Calculations on VAsBr [Cmmm] (at 3 GPa) with HSE03 yield a net magnetic moment μ of 0.11 μB/atom. With rSCAN, we obtain for Nb2ZnSe6 [P42/mnm, No. 136] an average DOS within approximately ±0.4 eV of the Fermi level of 0.426 states/eV per atom.